DFT results

## Rb2KUF6 (space group P21/c)
r2SCAN+U results
magnetic moment: 0.3 μB/atom

## ordered Cs0.875Na0.125Si (space group #205)
r²SCAN results
electron density of states mass: 1.9 m_e
effective density of conduction states at 300 K: 6.7e+19 per cm³
distance to the next conduction band: 0.00 eV
hole mass: 9.4 m_e
hole density of states mass: 9.0 m_e
effective density of valence states at 300 K: 6.7e+20 per cm³

## BaAuSn3 (space group #107)
r²SCAN results
states at Fermi level with spin-orbit coupling: 0.23 per eV per atom

## ScMgNi4 (space group F-43m)
r²SCAN results
absorption of a small sphere in water (400 to 700 nm): 20 μm²/μm³
absorption of a small sphere in water (700 to 1350 nm): 3.8 μm²/μm³

## Zr3Ti2Au3 (space group #193)
r²SCAN results
elastic constant (C11): 206 GPa
elastic constant (C12): 119 GPa
elastic constant (C13): 95.2 GPa
elastic constant (C33): 217 GPa
elastic constant (C44): 47.8 GPa

## CaY5Ag6 (space group #65)
r²SCAN results
formation energy: -0.3 eV/atom

## AuGaSn (space group #216)
r²SCAN results
formation energy: -0.1 eV/atom

## Zn2Al2Sn (space group #139)
r²SCAN results
quadrupole coupling size (Al): 2.56 MHz
highest NQR line (Al): 0.767 MHz

## Zr4MnN2 (space group #63)
r²SCAN results
shear modulus: 106 GPa
Young's modulus: 257 GPa
Poisson ratio: 0.21
density: 6.85 g/cm³
hydrostatic bulk modulus: 148 GPa
universal anisotropy index: 0.05

## CsNa2CrS4 (space group I-42m)
HSE results
computed least direct gap: 1.64 eV

## Co2RuTa4Se12 (space group #12)
r2SCAN+rVV10 results
spin polarisation of current: -5 %

## Sc4Rh2InGa (space group #166)
r²SCAN results
colour CIELAB (L*): 61
colour CIELAB (a*): 5
colour CIELAB (b*): -15
colour CIELAB (C*): 16

## Zr2CoGa3 (space group #8)
r²SCAN results
density: 7.49 g/cm³

## CsPH2 (space group #44)
r2SCAN+rVV10 results
hole mass (along b): 0.42 m_e
hole mass (along a): 1.2 m_e
hole mass (along c): 2.7 m_e

## CaGaTeO6 (space group #163)
r²SCAN results
states at Fermi level with spin-orbit coupling: 0.67 per eV per atom

## LaAuSb (space group #156)
r2SCAN+rVV10 results
quadrupole coupling size (Sb): 145 MHz
highest NQR line (Sb): 43.6 MHz

## ordered CaGa1.5Al0.5 (space group #69)
r²SCAN results
width of hyperbolic range: 0.00 eV
mean interband ε2 from 800 to 2500 nm: 11

## GdNiAl (space group P-62m), 155Gd Mössbauer spectrum
r²SCAN results
isomer shift against a source in SmPd3 (Gd): 0.21 mm/s
quadrupole coupling (Gd): 3.54 mm/s
field gradient Vzz (Gd): 8.03 ×10²¹ V/m²
field gradient's asymmetry (Gd): 0.74

## SrPt5Al2 (space group #71)
r²SCAN results
unscreened plasma energy of free electrons: 4.70 eV
least unscreened plasma energy over polarisations: 3.68 eV
sunlight absorbed by an opaque piece: 41 %
daylight through a 10 nm film: 19 %
width of hyperbolic range: 0.00 eV
mean interband ε2 from 800 to 2500 nm: 28

## WFeRh2 (space group #139)
r²SCAN results
colour CIELAB (L*): 82
colour CIELAB (a*): 0.00
colour CIELAB (b*): 1
colour CIELAB (C*): 1

## SrCr2O4 (space group #11)
r2SCAN+U results
field gradient Vzz (Sr): -4.31 ×10²¹ V/m²
field gradient's asymmetry (Sr): 0.48
quadrupole coupling size (Sr): 31.8 MHz
highest NQR line (Sr): 5.20 MHz

## YWFe6Co5 (space group #44)
r²SCAN results
sizes of spin moments (with spin-orbit coupling, Y): 0.23 μB
sizes of spin moments (with spin-orbit coupling, W): 0.30 μB
net spin moment (with spin-orbit coupling): 23.37 μB per formula unit

## CsCo4Cl8 (space group #143)
r2SCAN+U+rVV10 results
hole mass (along c): 1.9 m_e

## C4H9NO3 (space group P212121)
r2SCAN+rVV10 results
electron density of states mass: 16 m_e
effective density of conduction states at 300 K: 1.7e+21 per cm³
distance to the next conduction band: 0.00 eV
hole mass: 10 m_e
hole density of states mass: 19 m_e
effective density of valence states at 300 K: 2.1e+21 per cm³